With HSE06 + one-dimensional multiphonon theory, we obtain for Au on Si's site next to S on Si's site in diamond cubic Si in Fd-3m (net spin 2 μB at charge +1 and 1 μB at charge 0) (remark: the spin is unsure; from an extrapolated curve; other routes probably dominate; such values missed their lab check badly, and real capture can be far faster) a direct multiphonon-emission cross section for valence-band hole capture at 300 K, q = 0 of 5.2e-17 cm², a direct multiphonon-emission cross section for valence-band hole capture at 150 K, q = 0 of 1.3e-18 cm², a direct multiphonon-emission cross section for valence-band hole capture at 450 K, q = 0 of 2.6e-16 cm², a direct multiphonon rate coefficient for hole capture at T = 300 K into the defect with initial charge q = 0 of 8e-10 cm³/s and an apparent activation energy Eσ for hole capture at charge 0, from the cross-section near 300 K of 0.12 eV.

With HISS + one-dimensional multiphonon theory with HSE06 coupling, we obtain for substitutional Sc on the Ge site in argutite (GeO2) (total magnetization (μB): 1 for q = 0, 0 for q = -1) (remark: from an extrapolated curve; near or past the s-wave limit, so it only shows fast capture; such values missed their lab check badly, and real capture can be far faster) a direct multiphonon-emission cross section for valence-band hole capture at 300 K, q = -1 of 4.2e-13 cm².

With HSE06 + one-dimensional multiphonon theory, we obtain for a B–vacancy defect pair (B_Ga–V_As) in cubic GaAs (spin magnetic moments of 0 and 1 μB in charge states +1 and 0, respectively, metastable in charge state 0) (remark: other routes probably dominate; such values missed their lab check badly, and real capture can be far faster) a direct nonradiative multiphonon electron capture cross section at T = 300 K, initial charge state +1 of 2.7e-15 cm², a direct nonradiative multiphonon electron capture cross section at T = 150 K, initial charge state +1 of 1.6e-15 cm², a direct nonradiative multiphonon electron capture cross section at T = 450 K, initial charge state +1 of 4.2e-15 cm², a Cn (300 K, direct multiphonon capture, defect charge q = +1 before capture) of 1.3e-07 cm³/s and a thermal activation energy of σn near 300 K, electron capture at q = +1 of 0.03 eV.

Calculations on a B antisite on the N site in zinc-blende BN (total magnetization (μB): 1 for q = -1, 0 for q = -2) with HSE06 + one-dimensional multiphonon theory (remark: the carrier changes its orbital on the way; such values missed their lab check badly, and real capture can be far faster) yield a direct nonradiative multiphonon electron capture cross section at T = 300 K, initial charge state -1 of 1.8e-21 cm², a direct nonradiative multiphonon electron capture cross section at T = 150 K, initial charge state -1 of 2.6e-22 cm², a direct nonradiative multiphonon electron capture cross section at T = 450 K, initial charge state -1 of 4.9e-21 cm², a Cn (300 K, direct multiphonon capture, defect charge q = -1 before capture) of 3.2e-14 cm³/s and a thermal activation energy of σn near 300 K, electron capture at q = -1 of 0.07 eV.

With HISS + one-dimensional multiphonon theory with HSE06 coupling, we obtain for substitutional vanadium on the Sn site in rutile SnO2 in #136 (total magnetization (μB): 0 for q = +1, 1 for q = 0) (remark: other routes probably dominate; depends on where the coupling is taken; such values missed their lab check badly, and real capture can be far faster) a direct nonradiative multiphonon electron capture cross section at T = 300 K, initial charge state +1 of 1.5e-19 cm².

With r2SCAN + one-dimensional multiphonon theory with HSE06 coupling, we obtain for substitutional Mo on the Si site in 3C-SiC (total magnetization (μB): 1 for q = +1, 2 for q = 0) (remark: from an extrapolated curve; other routes probably dominate; such values missed their lab check badly, and real capture can be far faster) a direct multiphonon-emission cross section for valence-band hole capture at 300 K, q = 0 of 2.1e-23 cm².

With HSE06 + one-dimensional multiphonon theory, we obtain for a Si–vacancy defect pair (Si_Al–V_N) in w-AlN (spin magnetic moments of 1 and 0 μB in charge states -1 and -2, respectively, metastable in charge state -1) (remark: one charge is never the lowest (negative U); such values missed their lab check badly, and real capture can be far faster) a direct nonradiative multiphonon electron capture cross section at T = 300 K, initial charge state -1 of 2.6e-18 cm², a direct nonradiative multiphonon electron capture cross section at T = 150 K, initial charge state -1 of 6.4e-19 cm², a direct nonradiative multiphonon electron capture cross section at T = 450 K, initial charge state -1 of 4.7e-18 cm², a Cn (300 K, direct multiphonon capture, defect charge q = -1 before capture) of 5.6e-11 cm³/s and a thermal activation energy of σn near 300 K, electron capture at q = -1 of 0.04 eV.

Calculations on a vacancy–H defect pair (V_O–H_i) in m-HfO2 (O site, CN = 4 (Hf), d_avg = 2.20 Å, M = 0 μB (q = -1), 1 μB (q = -2)) with DD-r2SCAN + one-dimensional multiphonon theory with HSE06 coupling (remark: such values missed their lab check badly, and real capture can be far faster) yield a direct nonradiative multiphonon electron capture cross section at T = 300 K, initial charge state -1 of 6.1e-16 cm².

Calculations on a C–vacancy defect pair (C_Al–V_O) in α-Al2O3 in #167 (total magnetization (μB): 1 for q = +2, 0 for q = +1) with DD-r2SCAN + one-dimensional multiphonon theory with HSE06 coupling (remark: one charge is never the lowest (negative U); a lower electronic state was found; one vibration describes it poorly; such values missed their lab check badly, and real capture can be far faster) yield a direct multiphonon-emission cross section for valence-band hole capture at 300 K, q = +1 of 2e-21 cm².

With DD-r2SCAN + one-dimensional multiphonon theory with HSE06 coupling, we obtain for a Fe–vacancy defect pair (Fe_Ga–V_N) in wurtzite GaN (spin magnetic moments of 5 and 4 μB in charge states +3 and +2, respectively, metastable in charge state +2) (remark: other routes probably dominate; the repulsion is overstated; such values missed their lab check badly, and real capture can be far faster) a direct multiphonon-emission cross section for valence-band hole capture at 300 K, q = +2 of 1.6e-21 cm².

Calculations on a Zn–H defect pair (Zn_In–H_i) in bixbyite In2O3 (In site, CN = 6 (O), d_avg = 2.19 Å, M = 1 μB (q = +1), 0 μB (q = 0), metastable at q = +1) with r2SCAN + one-dimensional multiphonon theory with HSE06 coupling (remark: other routes probably dominate; such values missed their lab check badly, and real capture can be far faster) yield a direct nonradiative multiphonon electron capture cross section at T = 300 K, initial charge state +1 of 2.3e-21 cm².

With HISS + one-dimensional multiphonon theory with HSE06 coupling, we obtain for a Si–vacancy defect pair (Si_Hf–V_O) in HfZrO4 in #7 (O position, neighbour shell 2 Hf + 1 Zr averaging 2.11 Å, spin moment 0 μB at q = 0, 1 μB at q = -1, metastable at q = -1) (remark: it has rearranged away from the named sites; such values missed their lab check badly, and real capture can be far faster) a direct nonradiative multiphonon electron capture cross section at T = 300 K, initial charge state 0 of 5.5e-15 cm².

Calculations on substitutional Ag on the Zr site in monoclinic ZrO2 in #14 (total magnetization (μB): 0 for q = -1, 1 for q = -2) with DD-r2SCAN + one-dimensional multiphonon theory with HSE06 coupling (remark: the host also self-traps holes; other routes probably dominate; such values missed their lab check badly, and real capture can be far faster) yield a direct multiphonon-emission cross section for valence-band hole capture at 300 K, q = -2 of 1e-17 cm².

Calculations on substitutional Ag on the In site in zinc-blende InP (total magnetization (μB): 1 for q = -1, 0 for q = -2) with DD-r2SCAN + one-dimensional multiphonon theory with HSE06 coupling (remark: from an extrapolated curve; other routes probably dominate; such values missed their lab check badly, and real capture can be far faster) yield a direct multiphonon-emission cross section for valence-band hole capture at 300 K, q = -2 of 1.8e-21 cm².

With HISS + one-dimensional multiphonon theory with HSE06 coupling, we obtain for substitutional Fe on the Ti site in rutile TiO2 (total magnetization (μB): 4 for q = 0, 5 for q = -1) (remark: a lower electronic state was found; depends on the cell's size; such values missed their lab check badly, and real capture can be far faster) a direct nonradiative multiphonon electron capture cross section at T = 300 K, initial charge state 0 of 3.4e-23 cm².

Calculations on a F–Hf defect pair (F_O–Hf_Si) in α-quartz SiO2 (spin magnetic moments of 1 and 0 μB in charge states 0 and -1, respectively, metastable in charge state 0) with r2SCAN + one-dimensional multiphonon theory with HSE06 coupling (remark: one charge is never the lowest (negative U); it has rearranged away from the named sites; one vibration describes it poorly; depends on where the coupling is taken; such values missed their lab check badly, and real capture can be far faster) yield a direct nonradiative multiphonon electron capture cross section at T = 300 K, initial charge state 0 of 3.7e-14 cm².

With HISS + one-dimensional multiphonon theory with HSE06 coupling, we obtain for Cu on Zn's site next to a vacancy of O in wurtzite ZnO in P63mc (net spin 1 μB at charge +2 and 0 μB at charge +1) (remark: from an extrapolated curve; such values missed their lab check badly, and real capture can be far faster) a direct multiphonon-emission cross section for valence-band hole capture at 300 K, q = +1 of 4.8e-22 cm².

Calculations on an Al–Li defect pair (Al_Ga–Li_Zn) in monoclinic InGaZnO4 in #10 (ordered cations, spin moment of 2 μB in the +1 charge state and 1 μB in the 0 charge state) with HSE06 + one-dimensional multiphonon theory (remark: the pair isn't bound at some charges; the carrier changes its orbital on the way; such values missed their lab check badly, and real capture can be far faster) yield a direct multiphonon-emission cross section for valence-band hole capture at 300 K, q = 0 of 5.4e-16 cm², a direct multiphonon-emission cross section for valence-band hole capture at 150 K, q = 0 of 1.3e-16 cm², a direct multiphonon-emission cross section for valence-band hole capture at 450 K, q = 0 of 1.1e-15 cm², a direct multiphonon rate coefficient for hole capture at T = 300 K into the defect with initial charge q = 0 of 4.4e-09 cm³/s and an apparent activation energy Eσ for hole capture at charge 0, from the cross-section near 300 K of 0.05 eV.

Calculations on substitutional Au on the Ga site in monoclinic Ga2O3 (Ga site, CN = 6 (O), d_avg = 2.00 Å, M = 0 μB (q = 0), 1 μB (q = -1)) with HISS + one-dimensional multiphonon theory with HSE06 coupling (remark: the host also self-traps holes; from an extrapolated curve; other routes probably dominate; such values missed their lab check badly, and real capture can be far faster) yield a direct multiphonon-emission cross section for valence-band hole capture at 300 K, q = -1 of 3e-24 cm².

With r2SCAN + one-dimensional multiphonon theory with HSE06 coupling, we obtain for C on Si's site next to a vacancy of Ge in zinc-blende SiGe in F-43m (an ordered alloy, net spin 1 μB at charge -1 and 0 μB at charge -2) (remark: the same atoms are lower as another defect; such values missed their lab check badly, and real capture can be far faster) a direct nonradiative multiphonon electron capture cross section at T = 300 K, initial charge state -1 of 4.6e-16 cm².

With DD-r2SCAN + one-dimensional multiphonon theory with HSE06 coupling, we obtain for substitutional N on the O site in rock-salt MgO (total magnetization (μB): 0 for q = +3, 1 for q = +2) (remark: it has rearranged away from the named sites; a lower electronic state was found; one charge is never the lowest (negative U); the carrier changes its orbital on the way; one vibration describes it poorly; from an extrapolated curve; other routes probably dominate; such values missed their lab check badly, and real capture can be far faster) a direct nonradiative multiphonon electron capture cross section at T = 300 K, initial charge state +3 of 3.2e-16 cm².

Calculations on Li on C's site in C in Fd-3m (net spin 2 μB at charge +1 and 3 μB at charge 0) with HSE06 + one-dimensional multiphonon theory (remark: the spin is unsure; other routes probably dominate; depends on where the coupling is taken; such values missed their lab check badly, and real capture can be far faster) yield a direct multiphonon-emission cross section for valence-band hole capture at 300 K, q = 0 of 1.7e-23 cm², a direct multiphonon-emission cross section for valence-band hole capture at 150 K, q = 0 of 1.2e-23 cm², a direct multiphonon-emission cross section for valence-band hole capture at 450 K, q = 0 of 3.8e-23 cm², a direct multiphonon rate coefficient for hole capture at T = 300 K into the defect with initial charge q = 0 of 2.5e-16 cm³/s and an apparent activation energy Eσ for hole capture at charge 0, from the cross-section near 300 K of 0.04 eV.

With DD-r2SCAN + one-dimensional multiphonon theory with HSE06 coupling, we obtain for C on La's site in hexagonal La2O3 in P-3m1 (net spin 0 μB at charge +1 and 1 μB at charge 0) (remark: one charge is never the lowest (negative U); from an extrapolated curve; near or past the s-wave limit, so it only shows fast capture; such values missed their lab check badly, and real capture can be far faster) a direct nonradiative multiphonon electron capture cross section at T = 300 K, initial charge state +1 of 1e-13 cm².